Crystal	Space group	Case	Theory	Remark	Result	expt.
Zn4CdO5	I-4m2, #119	(100) face, Zn4CdO5 termination above Zn4CdO5	DFT-r2SCAN	-	calculated E_gap at the surface 0.61 eV	-
InPd2Y2	P4/mbm, #127	(110) face, half a plane of Y termination above Pd	DFT-r2SCAN	-	work function φ 3.5 eV	-
silver zinc phosphate	P21/c, #14	N(O) defect, site 4e at 0.48 0.54 0.72	r²SCAN with HSE06 band edges	-	unpaired-spin count for q = 0 1; unpaired-spin count for q = -1 0.00	-
aluminium nitride	-	O(N)-N(i) pair	DFT-r2SCAN	O_N–N_i(-2) has rearranged away from the named sites	binding energy of the complex ((O(N)–N(i))²⁻ from O(N)⁺ + N(i)³⁻, positive means attraction) 4.65 eV	-
Ir3MgSi7	R-3c, #167	(10-11) face, half a plane of IrSi termination above Si, Si, IrSi and Si	DFT-r2SCAN	-	work function φ 4.7 eV	-
D022 TaPd3	I4/mmm	neutral Ta vacancy, Ta-rich	DFT-r2SCAN	-	formation energy before geometry optimization 2.79 eV; change in net magnetisation 0.0 μB	-
BaGa2O(BO3)2	R32	(01-12) surface, ending in O (out of OB) over B (out of OB) and O	DFT-r2SCAN	-	change in distance of the outermost O atoms from the slab midplane on relaxation 0.09 angstrom	-
BiSr4I5	C2/m, #12	Bi(i) defect, in the growth that favours it most	r²SCAN+rVV10 with HSE06 band edges	further charges may be stable	defect formation energy at mid-gap 1.82 eV	-
SnTiSe4	C2/m, #12	-	r²SCAN+rVV10	-	mean atomic volume 24 Å³ per atom	-
IrSr2Ba	Cm, #8	-	r²SCAN+rVV10	-	monolayer thickness t (top to bottom atomic plane) 3.23 angstrom; layer-to-layer distance in the crystal 7.18 angstrom; shortest interlayer contact 4.48 angstrom	-
magnesium monoxide	-	S(O) defect	DD-RSH-CAM	further charges may be stable	(4+/0) CTL above the VBM 1.96 eV; (4+/0) CTL below the CBM 6.61 eV	-
Sc2Ba3O5S	P4/mmm, #123	(112) face, Sc termination above Ba, from the bulk band edges	DFT-HSE06	-	valence band maximum below the vacuum level 3.3 eV	-
Nb3B4	Immm	(001) surface, ending in Nb over B	DFT-r2SCAN	-	work function φ 3.9 eV	Nb3B4 (Immm): work function 3.88 eV (extrapolated to 0 K from linear high-temperature dependence)
C18H6F6N2O4	P21/c	-	r²SCAN+rVV10	-	calculated minimum direct band gap 2.83 eV	-
MoCrF6	R-3, #148	(10-14) face, F termination above F and CrMoF2	r²SCAN+U	-	surface energy per unit area 1.3 J m⁻²	-
Ga2CuAgSe4	I-4, #82	(101) face, Se termination above Ga, Se and Ga and, on the other side, Cu termination above Se	DFT-r2SCAN	-	mean surface energy γ 0.38 J m⁻²; average tensile surface stress (τ_11 + τ_22)/2 0.0 N/m	-
Ni0.143Mg1.857Si	Fm-3m, #225	random alloy	DFT-r2SCAN	-	average first-neighbour Mg–Si interatomic distance 2.74 angstrom; average first-neighbour Ni–Si interatomic distance 2.52 angstrom	-
Ag3SbF12	P-1, #2	(001) face, F termination above 2 F, from the bulk band edges	DFT-HSE06	-	valence band maximum below the vacuum level 9.6 eV	-
ternary skutterudite Rh2Ge3Se3	R-3, #148	Va(Se) defect, site 18f at 0.02 0.19 0.33, in the growth that favours it most	r²SCAN with HSE06 band edges	-	defect formation energy at mid-gap 2.53 eV	-
ZnMg2Se2S	Cmc21, #36	F(Se) defect, in the growth that favours it most	r²SCAN with HSE06 band edges	-	defect formation energy at mid-gap 1.20 eV	-
chalcostibite-type copper antimony diselenide	-	Sb(Cu) defect, in the growth that favours it most	r²SCAN+rVV10 with HSE06 band edges	further charges may be stable	defect formation energy at mid-gap 1.92 eV	-
Al3GaN4	Pm, #6	(001) face, GaN termination above AlN, from the bulk band edges	DFT-r2SCAN	-	E_vac − E_CBM 2.2 eV	-
Li2Mg2(SO4)3	Pbcn	Mg on Li's site, in the growth that favours it most	r²SCAN with HSE06 band edges	-	E_form at the VBM (q = +1) -2.48 eV; E_form at the VBM (q = 0) 3.64 eV; E_form at the VBM (q = -1) 7.95 eV	-
α-aluminium oxide	-	Ga(Al)-Cu(i) pair	DFT-r2SCAN	-	binding energy of the complex ((Ga(Al)–Cu(i))³⁺ from Ga(Al)⁰ + Cu(i)³⁺, positive means attraction) 0.16 eV; binding energy of the complex ((Ga(Al)–Cu(i))²⁺ from Ga(Al)⁰ + Cu(i)²⁺, positive means attraction) 0.09 eV; binding energy of the complex ((Ga(Al)–Cu(i))⁺ from Ga(Al)⁰ + Cu(i)⁺, positive means attraction) 0.08 eV	-